Compound & Symmetry & Case & Functional & Remark & Result \\
\hline
ZnGa2S4 (zinc thiogallate) & R3m, #160 & - & rev-vdW-DF2 & - & enthalpy of formation -0.71 eV atom⁻¹ \\
NiZnSn2 & P-3m1 & -1% biaxial strain in the (0001) plane & GGA-PBEsol & - & electronic DOS g(EF) 0.379 states/eV per atom; average electron speed at the Fermi level 9.059 10⁵ m/s; strain energy 2.236 meV/atom; mean in-plane stress (negative in compression) -1.840 GPa \\
CsGeBrI2 & P4/mmm & - & GGA-PBEsol & - & D_calc 4.736 g/cm^3; mean NN distance 3.069 Å; lattice parameter a 5.895 Å; lattice constant c 5.441 Å; mean distance between the bromine site and the 2 closest atoms 2.721 Å \\
TiSiC2 & P3m1 & -0.75% biaxial strain in the (0001) plane & r2SCAN+rVV10 & - & cell volume per atom 11.5 Å3/atom \\
CoAuIn2 & Cmmm & +2% biaxial strain in the (100) plane & GGA-PBE & doubtful: the average over energy may be far from the value at the Fermi level itself, and can even change the other way & DOS near EF (about ±0.4 eV) 0.661 states/eV per atom; spin polarisation in the vicinity of the Fermi level -42.96 % \\
Ba2CdB6O12 & R-3 & +1.5% shear strain between [1-100] and [0001] & HSE06@PBE & - & theoretical min. direct gap 6.378 eV \\
Mg2PI & R3m & - & GW (G0W0 from PBE) & - & theoretical min. direct gap 2.157 eV \\
Mg2CdZn3O6 & Cm & -0.75% uniaxial strain along [001] & GGA-PBEsol & without LO-TO splitting & highest optical phonon frequency at Γ 577 cm-1 \\
Sr2BiTaO6 & Amm2 & +3% shear strain between [001] and [100] & GGA-PBE & - & theoretical min. direct gap 1.735 eV \\
HfTi2O6 & C222, #21 & - & GGA-PBE & - & effective mass of electrons 1.29 m_e \\
Sn3SeTe2 & C2/m & +1.6% uniaxial strain along [010], other dimensions held & r²SCAN & - & theoretical bandgap 0.00 eV \\
CoNiCu2 & Pmm2, #25 & +0.5% uniaxial strain along [001] & GGA-PBE & - & magnetic moment per atom 0.50 Bohr magnetons per atom \\